Simulation summary

crystal & symmetry & theory & result \\
\hline
BiSbO$_3$ & P2$_1$/c & HSE06 & calculated band gap E$_g$ 3.37 eV \\
BaLaSiO$_3$N & P2$_1$2$_1$2$_1$ & HSE06 & calculated smallest direct gap 4.30 eV \\